formula & symmetry & case & theory & remark & result \\
\hline
ligand substitution reaction [Bi(C$_3$H$_4$N$_2$)(H$_2$O)$_7$]³⁺ + C$_3$H$_4$N$_2$ → [Bi(C$_3$H$_4$N$_2$)$_2$(H$_2$O)$_6$]³⁺ + H$_2$O in water & - & ligand, in any protonation state: pyrazole & PBE0-D3(BJ)/SMD//B3LYP-D4 with 12 explicit outer waters & the same calculation in ωB97M-V/SMD missed its lab check; the method's mean absolute error on like measurements is 3.3 log units & log K for binding at 25 °C 1.5 \\
otherwise clean Si0.75Ge0.25(001)-2×1 & - & band of the Si-Cl stretch of Cl bonded to Si (one mode per cell) at the reacting site before the step Cl* + H* → HCl(g) (at neighbouring atoms of two dimers in one row (Si-Cl and Si-H)), 2.4 nm² cell & r²SCAN+rVV10 & not checked against measurements & infrared intensity I$_⊥$ (per cell, field perpendicular to the surface plane) 26 km/mol \\
α-Ga$_2$O$_3$ (R-3c) with 1.56 % of the Ga atoms substituted by Hf, i.e. 6.5×10²⁰ Hf per cm³ & - & periodic array of neutral dopants, at the undoped r2SCAN lattice, no spin-orbit coupling & DFT-r2SCAN & not checked against measurements & folding-corrected band slope dE/dk at the Fermi surface relative to the undoped band's 0.99; retained spectral weight (unfolded band, Fermi surface) 99 %; projection of the band onto Hf atoms at the Fermi surface 0.3 %; fraction of the band on the replaced host atom prior to doping, at the Fermi surface 0.8 % \\
Pmc21 MgZnO$_2$ doped with 1.3×10^21 cm^-3 H on O sites (3.12% substitution) & - & ordered alloy, periodic array of neutral dopants, site beside 2 Mg and 2 Zn, at the undoped r2SCAN lattice, site symmetry m, no spin-orbit coupling & LAK on r²SCAN geometries & the same calculation in HSE06 missed its lab check; another form is close in energy, and other methods may prefer it; the Fermi level is uncertain & Fermi energy E$_F$ above the valence-band maximum (VBM) 3.857 eV; upward shift of the absorption onset energy 1.014 eV \\
gas-phase abstraction by Cl from Sc(N(CH$_3$)$_2$)3, giving Sc(CH$_3$NCH$_2$)(N(CH$_3$)$_2$)2 + HCl & - & - & PBE0-D3(BJ)//ωB97X-D3(BJ) & the same calculation in ωB97M-V missed its lab check on transition metals' reaction enthalpies & molar reaction enthalpy Δ$_r$H at T = 298 K -94.4 kJ/mol \\
gaseous Hf(NMe2)3(OAc) & - & name: (acetato)tris(dimethylamido)hafnium & G0W0@ωB97X-D3(BJ)//ωB97X-D3(BJ) & not checked against measurements & electron binding energy of occupied level 25, numbered downward from the highest with degenerate levels taken together 33.3 eV \\
interstitial O in a non-crystalline In-Ga-Zn mixed oxide (In:Ga:Zn = 1:1:4 by moles of metal) & - & mean over sites & HISS & a learned potential made the glass; not checked against measurements; it may sooner change its charge at most sites; a lower hop is often missed & lowest single-hop barrier (charge 0, the O-O bond passes to another pair of O) 1.71 eV \\
rock-salt MgO & - & N$_\text{O}$–Ti$_\text{Mg}$, charge +2, spin 1/2, about C2v symmetry, nucleus: Mg with 5 O at 2.03 to 2.17 Å and 1 N at 2.18 Å, 2.18 Å from the atom with the most spin, mean of 4 alike & DD-PBE0 on HSE06 geometries & - & C$_Q$(²⁵Mg) 1.91 MHz; atomic spin population (Voronoi partitioning) 0.013 electrons \\
pristine (001) surface of β-Mo$_2$N & - & ordered monolayer of the thiol C12H26S (R-SH → RS* + ½ H2, R = dodecyl), 3.69 molecules per nm², 2 per cell & optB88-vdW on rev-vdW-DF2 geometries & not checked against measurements; r2SCAN+rVV10's magnetism here may be an artefact; noisy by about 0.05 eV & bare-substrate work function 4.15 eV \\
missing arsenic atom near the interface of Al$_{0.25}$Ga$_{0.75}$As coherently grown on GaAs(001) & - & 0.7 Å into the GaAs from interface 1, at a site bonded to 4 Ga & DFT-HSE06 & one site in one model; one charge is only metastable; this method missed its lab check & vertical charge transition level above the GaAs VBM (charge +2 → +1) 0.40 eV; lattice relaxation energy following the vertical +2 → +1 transition 0.64 eV; configuration coordinate displacement ΔQ for the +2/+1 transition 11.5 amu^½ Å \\
2L GaTe with GaSe-type layers in antiparallel orientation and AbbA CbbC registry & - & sites lettered from the bottom, anions in capitals & rev-vdW-DF2 & not checked against measurements & valence band edge E$_v$ relative to the vacuum above the top surface -5.071 eV; E$_C$ − E$_{vac}$,top -4.188 eV \\
amorphous gallium zinc oxide with an atomic Ga:Zn ratio of 5:1 & - & O atom (bonded to 2 Ga and 2 Zn at 1.82 to 2.24 Å), defect-free, quenched sample 4 & r²SCAN with semicore states & such values missed their lab check; a learned potential made the glass & ¹⁷O quadrupolar coupling constant C_Q 2.72 MHz \\
GaN(0001) with 75 % F coverage relative to top-layer Ga & - & reaction GaBr2* + F* + SiBr4(g) → GaBr3* + SiFBr3(g) at a top Ga atom (originally bonded to 3 N and 3 F), 1.40 nm² cell & ωB97M-V//r²SCAN+rVV10 & not checked against measurements; a state may be metastable; the polar slab has an unscreened field & reaction energy of ligand uptake -1.07 eV \\
protolytic ligand exchange Ti(CH$_3$CH(CH$_3$)O)4 + HI → Ti(CH$_3$CH(CH$_3$)O)3I + CH$_3$CH(CH$_3$)OH in the gas phase & - & - & ωB97X-D3(BJ) & - & entropy of reaction at 298 K and 1 bar 33.1 J/(mol K); zero-point energy difference (products minus reactants) 14.1 kJ/mol \\
uncovered (10$\bar{1}$0) surface of hexagonal wurtzite-type ZnO & - & ordered monolayer of the sulfonic acid C4H10O3S (R-SO3H → RSO3* + H*, R = butyl, H* on a surface anion), 3.98 molecules per nm², 2 per cell & rev-vdW-DF2 & this kind of calculation missed its lab check & monolayer thickness d between the uppermost atoms of the uncoated substrate and of the molecules, neglecting H 6.4 Å \\
beta-Si$_3$N$_4$ & - & Hf$_\text{Si}$–V$_\text{N}$, charge -2, spin 1/2, on the N site with 3 Si at a mean 1.74 Å, about Cs symmetry, nucleus: Si with 4 N at 1.71 to 1.75 Å, 5.2 Å from the atom with the most spin, mean of 2 alike & DFT-HSE06 & the isotropic part lacks core polarization & smallest-magnitude principal value of the ²⁹Si hyperfine tensor -4.43 MHz; median-magnitude eigenvalue of A(²⁹Si) -4.57 MHz; ²⁹Si A-tensor eigenvalue of greatest magnitude -5.75 MHz \\
Re & No. 194 & in shear on (0001) along [2-1-10], other stresses relaxed & DFT-r2SCAN & in r2SCAN the structure is unstable, or nearly so, even before it's strained & ΔV/V$_0$ at shear strain γ = 14% 0.8 %; ΔV/V$_0$ at shear strain γ = 17.5% 1.2 % \\
single Cr adatom at a close-packed step on the Rh(100) surface & - & - & transition-state theory on PBEsol & the same calculation in r2SCAN+rVV10 missed its lab check on barriers; functionals disagree on its spin & single-path rate of adatom descent at the step via the hopping mechanism at 25 °C 5.5e-08 s⁻¹; single-path rate of adatom descent at the step via the hopping mechanism at 100 °C 0.00055 s⁻¹; single-path rate of adatom descent at the step via the hopping mechanism at 250 °C 20 s⁻¹; single-path rate of adatom descent at the step via the hopping mechanism at 400 °C 6700 s⁻¹ \\
amorphous gallium zinc oxide with an atomic Ga:Zn ratio of 1:1 & - & Zn atom (bonded to 4 O; 2.40 Å from the defect) at interstitial H (charge -1; as a hydroxyl; nearest metals Zn at 2.4 Å, Ga at 2.5 Å, Ga at 2.6 Å, Zn at 2.6 Å and Ga at 2.9 Å) & DFT-r2SCAN & not checked against measurements; a learned potential made the glass; metals trap two of the electrons; without the cell's charged background, about 0.2 eV higher per unit of positive charge; with the core hole its sign may differ & initial-state zinc 1s core-electron binding energy minus its mean value in the film without defects 0.04 eV; Zn 1s binding energy shift without final-state effects, relative to the same atom in the absence of the defect 0.13 eV \\
reaction Ni(acac)* → Ni(CH3C(O)CHC(CH2)O)* + H* on Al-terminated Ni2Al3(10-11) & - & acac: acetylacetonate & harmonic transition-state theory on rev-vdW-DF2 & this method missed its lab check on barriers; the barrier may be too low, as DFT didn't follow the whole path & log10 k$_{fwd}$ (s⁻¹) at 200 °C 10.1; log10 k$_{fwd}$ (s⁻¹) at 300 °C 10.5; log10 k$_{fwd}$ (s⁻¹) at 400 °C 10.8; log10(k$_{rev}$/s⁻¹) at 300 °C, per site at unit coverages 10.2 \\
aqueous Zr(OH)$_3$-OZr(OH)$_3$ + HF reaction (Zr–O cleavage, ZrO$_2$ cluster model) & - & 2 further explicit waters, etchant at 1 mol/L, a path on which the metal first binds the new group & r²SCAN-D4/SMD//B3LYP-D4 & this method missed its lab check; includes the metal's uptake of water; the metal may hold too few waters; forms with a further bridge, which can be much lower, were left out & complexation free energy at 25 °C (reactant complex minus separated reactants) -48.9 kJ/mol; ΔG of TS1 for Zr-F bond formation at 25 °C with respect to the separate reactants -32.3 kJ/mol; Gibbs free energy of the first intermediate (bond intact, new non-water ligand on the metal) relative to the separated reactants at 25 °C -98.5 kJ/mol; ΔG of TS2 vs. separated reactants (H transfer, 25 °C) -49.2 kJ/mol; ΔG of the second intermediate vs. separated reactants (bond intact, new ligand other than H2O on the metal, 25 °C) -100.0 kJ/mol; free energy of the third transition state (Zr-O bond breaking) with respect to the isolated reactants at 25 °C -54.3 kJ/mol \\
AlN & No. 186 & Al-site Ge at an a+c mixed threading dislocation (TMD), Burgers vector 1/3⟨11-23⟩, line along [0001], glide plane (1-100), lowest core structure found, one defect per 10.0 Å of line & DFT-r2SCAN & this method missed its lab check in Si; may not be converged with the cell's size & E$_b$ to the dislocation (q = +1, E$_b$ > 0 attractive) 0.53 eV; E$_b$ to the dislocation (q = 0, E$_b$ > 0 attractive) 2.67 eV; E$_b$ to the dislocation (q = -1, E$_b$ > 0 attractive) 4.06 eV \\
θ-Al$_2$O$_3$ & - & Ga$_\text{Al}$–N$_\text{O}$, charge 0, spin 1/2, on the Al site with 4 O at a mean 1.77 Å and the O site with 3 Al at a mean 1.79 Å, about C1 symmetry, nucleus: O with 3 Al at 1.76 to 1.88 Å, 2.9 Å from the atom with the most spin & DFT-HSE06 & - & isotropic hyperfine interaction with the oxygen-17 nucleus -4.14 MHz; ¹⁷O anisotropic HFCC A$_{aniso}$ (A∥ = A$_{iso}$ + 2A_aniso) -3.79 MHz; ¹⁷O C$_Q$ 3.68 MHz; asymmetry parameter η 0.33; atomic spin population (Voronoi partitioning) 0.021 electrons; s-orbital spin population in the atom's PAW sphere 0.001 electrons \\
MoSi$_2$ & No. 139 & vacancy-mediated Zr diffusion, on Mo's site, paired with a vacancy of Mo, rich limits set by the pure elements or spontaneous vacancies, ignoring other compounds & optB86b-vdW on r²SCAN geometries & the same calculation in r2SCAN missed its lab check; may not be converged with the cell's size; an upper bound; diffusion in real samples may be far faster & diffusion activation energy at the equilibrium vacancy concentration under Mo-rich conditions 9.27 eV; diffusion activation energy at the equilibrium vacancy concentration under Si-rich conditions 7.89 eV \\